DFT results

rhombohedral CoPtNi5 (R3m), (11-20)-oriented surface, 5.1 Å film
functional: DFT (PBEsol)
nearest-neighbor distance averaged over all atoms: 2.370 Å
vertical distance between the film's topmost and bottommost nuclei: 4.148 Å
smallest interatomic separation: 2.308 Å

orthorhombic Rh2Si (Pnma), (001)-oriented surface, 11.1 Å film
functional: r2SCAN meta-GGA
nearest-neighbor distance averaged over all atoms: 2.390 Å
vertical distance between the film's topmost and bottommost nuclei: 9.803 Å
smallest interatomic separation: 2.301 Å

RbVO3 (Pbcm), (010) surface, 11.3 Å film
functional: r2SCAN meta-GGA
nearest-neighbor distance averaged over all atoms: 1.933 Å
vertical distance between the film's topmost and bottommost nuclei: 10.58 Å
smallest interatomic separation: 1.632 Å

rhombohedral CaTlSCl (R3m), 2D form, 1 layer
functional: rev-vdW-DF2
nearest-neighbor distance averaged over all atoms: 2.809 Å
distance between the outermost atomic planes: 4.807 Å
length of lattice vector a: 4.044 Å

Ca3Ga4Al2 (C2/m), (010) surface, 6.6 Å film
functional: r2SCAN meta-GGA
nearest-neighbor distance averaged over all atoms: 2.778 Å
vertical distance between the film's topmost and bottommost nuclei: 4.683 Å
smallest interatomic separation: 2.548 Å

tetragonal MgScZr (P4/nmm), (001)-oriented surface, 13.4 Å film
functional: r2SCAN meta-GGA
nearest-neighbor distance averaged over all atoms: 3.101 Å
vertical distance between the film's topmost and bottommost nuclei: 10.92 Å
smallest interatomic separation: 3.092 Å

tetragonal SrMgTiPt2 (I-4m2), (100)-oriented surface, 4.3 Å film
functional: r2SCAN meta-GGA
nearest-neighbor distance averaged over all atoms: 2.613 Å
vertical distance between the film's topmost and bottommost nuclei: 2.961 Å
smallest interatomic separation: 2.410 Å

hexagonal CaLaPt4In2 (P-6m2), (11-20)-oriented surface, 9.2 Å film
functional: r2SCAN meta-GGA
nearest-neighbor distance averaged over all atoms: 2.783 Å
vertical distance between the film's topmost and bottommost nuclei: 7.037 Å
smallest interatomic separation: 2.711 Å

tetragonal V8Ni (I4/mmm), (100)-oriented surface, 17.4 Å film
functional: DFT (PBEsol)
nearest-neighbor distance averaged over all atoms: 2.496 Å
vertical distance between the film's topmost and bottommost nuclei: 15.85 Å
smallest interatomic separation: 2.399 Å

tetragonal FeIrPt6 (I4/mmm), (100)-oriented surface, 3.9 Å film
functional: DFT (PBEsol)
nearest-neighbor distance averaged over all atoms: 2.597 Å
vertical distance between the film's topmost and bottommost nuclei: 2.044 Å
smallest interatomic separation: 2.498 Å

orthorhombic WPt3 (Pmmn), (100)-oriented surface, 9.1 Å film
functional: r2SCAN meta-GGA
nearest-neighbor distance averaged over all atoms: 2.666 Å
vertical distance between the film's topmost and bottommost nuclei: 6.891 Å
smallest interatomic separation: 2.607 Å

Ag2PdO2 (C2/m), (110) surface, 11.3 Å film
functional: HSE06 hybrid DFT
nearest-neighbor distance averaged over all atoms: 2.073 Å
vertical distance between the film's topmost and bottommost nuclei: 10.44 Å
smallest interatomic separation: 1.898 Å

orthorhombic Mo3CrC4 (Imm2), (100)-oriented surface, 7.1 Å film
functional: r2SCAN meta-GGA
nearest-neighbor distance averaged over all atoms: 2.049 Å
vertical distance between the film's topmost and bottommost nuclei: 5.626 Å
smallest interatomic separation: 1.935 Å

cubic rhenium ditelluride (Pa-3), (001)-oriented surface, 6.5 Å film
functional: r2SCAN meta-GGA
nearest-neighbor distance averaged over all atoms: 2.694 Å
vertical distance between the film's topmost and bottommost nuclei: 3.527 Å
smallest interatomic separation: 2.694 Å

NaLiCuF6 (P312), (11-20) surface, 7.5 Å film
functional: r2SCAN meta-GGA
nearest-neighbor distance averaged over all atoms: 1.874 Å
vertical distance between the film's topmost and bottommost nuclei: 6.910 Å
smallest interatomic separation: 1.745 Å

Ti6IrCo (I4/mmm), (100) surface, 6.4 Å film
functional: r2SCAN meta-GGA
remark: doubtful
nearest-neighbor distance averaged over all atoms: 2.599 Å
vertical distance between the film's topmost and bottommost nuclei: 4.306 Å
smallest interatomic separation: 2.498 Å

CaThI6 (C2/m), sheet, 2 layers
functional: r2SCAN+D3(BJ)
nearest-neighbor distance averaged over all atoms: 3.074 Å
distance between the outermost atomic planes: 10.84 Å
mean interlayer d-spacing: 6.510 Å

Mg2Rh3Ge2 (R-3m), (10-11) surface, 10.9 Å film
functional: r2SCAN meta-GGA
nearest-neighbor distance averaged over all atoms: 2.507 Å
vertical distance between the film's topmost and bottommost nuclei: 9.677 Å
smallest interatomic separation: 2.382 Å

KZrTe2, (11-20) surface slab, about 8 Å thick (on the ordered crystal's own axes), with Cs for the outermost K
functional: DFT (PBEsol)
nearest-neighbor distance averaged over all atoms: 2.978 Å
distance between the outermost atomic planes: 7.695 Å
substituent–host NN distance in the slab: 3.740 Å

rhombohedral CoCu (R-3m), (11-20)-oriented surface, 3.7 Å film
functional: r2SCAN meta-GGA
nearest-neighbor distance averaged over all atoms: 2.355 Å
vertical distance between the film's topmost and bottommost nuclei: 2.442 Å
smallest interatomic separation: 2.199 Å

tetragonal RuCoCu2 (P4/mmm), (110)-oriented surface, 7.1 Å film
functional: DFT (PBEsol)
nearest-neighbor distance averaged over all atoms: 2.417 Å
vertical distance between the film's topmost and bottommost nuclei: 5.282 Å
smallest interatomic separation: 2.325 Å

CsIBr2 (R-3m), (10-10) surface, 14.8 Å film
functional: HSE06 hybrid DFT
nearest-neighbor distance averaged over all atoms: 2.961 Å
vertical distance between the film's topmost and bottommost nuclei: 13.64 Å
smallest interatomic separation: 2.625 Å

trigonal Rh2NiZn3 (P-3m1), (10-10)-oriented surface, 10.8 Å film
functional: r2SCAN meta-GGA
nearest-neighbor distance averaged over all atoms: 2.488 Å
vertical distance between the film's topmost and bottommost nuclei: 9.631 Å
smallest interatomic separation: 2.343 Å

tetragonal HfZrSn2S8 (I-4m2), (100)-oriented surface, 4.2 Å film
functional: HSE06 hybrid DFT
nearest-neighbor distance averaged over all atoms: 2.365 Å
vertical distance between the film's topmost and bottommost nuclei: 3.632 Å
smallest interatomic separation: 2.357 Å

rhombohedral Cu2SnBr6 (R-3), 2D form, 2 layers
functional: HSE06+D3
nearest-neighbor distance averaged over all atoms: 2.410 Å
distance between the outermost atomic planes: 9.634 Å
mean interlayer d-spacing: 6.515 Å

orthorhombic TlGaO2 (Ima2), (010)-oriented surface, 8.0 Å film
functional: HSE06 hybrid DFT
nearest-neighbor distance averaged over all atoms: 1.984 Å
vertical distance between the film's topmost and bottommost nuclei: 6.601 Å
smallest interatomic separation: 1.744 Å

tetragonal VPd2Cu (P4/mmm), (110)-oriented surface, 5.8 Å film
functional: r2SCAN meta-GGA
nearest-neighbor distance averaged over all atoms: 2.576 Å
vertical distance between the film's topmost and bottommost nuclei: 3.939 Å
smallest interatomic separation: 2.529 Å

tetragonal CeZn2Al2 (I4/mmm), (100)-oriented surface, 6.2 Å film
functional: DFT (PBEsol)
remark: doubtful
nearest-neighbor distance averaged over all atoms: 2.632 Å
vertical distance between the film's topmost and bottommost nuclei: 4.290 Å
smallest interatomic separation: 2.387 Å

tetragonal ThFe2Ge2 (I4/mmm), (101)-oriented surface, 11.3 Å film
functional: r2SCAN meta-GGA
nearest-neighbor distance averaged over all atoms: 2.511 Å
vertical distance between the film's topmost and bottommost nuclei: 10.99 Å
smallest interatomic separation: 2.397 Å

hexagonal Au2Cu3In (P-62m), (10-10)-oriented surface, 12.7 Å film
functional: r2SCAN meta-GGA
nearest-neighbor distance averaged over all atoms: 2.547 Å
vertical distance between the film's topmost and bottommost nuclei: 12.05 Å
smallest interatomic separation: 2.394 Å

RbNa2Bi (Fm-3m), (110) surface, 8.5 Å film
functional: HSE06 hybrid DFT
nearest-neighbor distance averaged over all atoms: 3.335 Å
vertical distance between the film's topmost and bottommost nuclei: 5.997 Å
smallest interatomic separation: 3.170 Å

monoclinic Ta2Nb9 (C2/m), (001)-oriented surface, 12.4 Å film
functional: r2SCAN meta-GGA
nearest-neighbor distance averaged over all atoms: 2.726 Å
vertical distance between the film's topmost and bottommost nuclei: 11.22 Å
smallest interatomic separation: 2.587 Å